{"formula": "hexagonal La₃CuSnSe₇", "sg": "P6₃, No. 173", "xc": "r2SCAN+rVV10", "volume [Å³ per atom]": 26}
{"formula": "ilmenite-type zinc tin trioxide (101̄4) surface", "sg": "R3̄, No. 148", "case": "O-terminated, with 2 O beneath", "xc": "DFT (r2SCAN)", "outer atoms move out from slab middle (O) [Å]": 0.00}
{"formula": "triclinic C₁₀H₁₈Cu₂N₄O₁₀ (011̄) surface", "sg": "P1̄, No. 2", "case": "terminated by H (out of H₂O₂), with O (out of NHO), H, a half-occupied layer of H, H, N, NH (out of NHO), Cu, HO₂ (out of H₂O₂) and H beneath", "xc": "r2SCAN+rVV10", "outer atoms move out from slab middle (H) [Å]": -0.24}
{"formula": "tetragonal CuInSnSe₄ (001) surface", "sg": "I4̄, No. 82", "case": "Sn-terminated, with 2 Se beneath, from the bulk band edges", "xc": "r2SCAN+rVV10", "ionization potential [eV]": 4.7}
{"formula": "hexagonal BaTaSe₃", "sg": "P6₃/mmc, No. 194", "case": "v_Se⁰ defect, under selenium-rich conditions", "xc": "r2SCAN+rVV10", "unrelaxed formation energy [eV]": 3.42, "change of net moment [μB]": 0.0}
{"formula": "triclinic bismuth octaborate (001) surface", "sg": "P1̄, No. 2", "case": "O-terminated, with BiB₂O₂ beneath, from the bulk band edges", "xc": "DFT (r2SCAN)", "ionization potential [eV]": 5.2}
{"formula": "monoclinic Cu₂CdGeSe₂S₂ (100) surface", "sg": "C2, No. 5", "case": "terminated by a half-occupied layer of Cu, with SeS beneath", "xc": "DFT (r2SCAN)", "tensile surface stress averaged over directions [N/m]": 0.0}
{"formula": "monoclinic AlRuO₄", "sg": "P2₁/c, No. 14", "case": "Al/Ru site exchange, charge: 0", "xc": "DFT (r2SCAN)", "energy to exchange two nearby atoms [eV]": 0.35}